TASK gives AgGeTaO5 in C2/c a calculated excess of the least direct gap over the band gap in TASK of 0.08 eV.